Simulation summary

crystal & space group & theory & result \\
\hline
CoLaSb₃ & Pbcm & r2SCAN & density 7.56 g/cm³; energy above competing phases 59 meV/atom; cohesive energy 3.89 eV/atom; states at Fermi level 0.40 per eV per atom \\
CaV2O4 & I41/a & r2SCAN & density 4.28 g/cm³; cohesive energy 6.06 eV/atom \\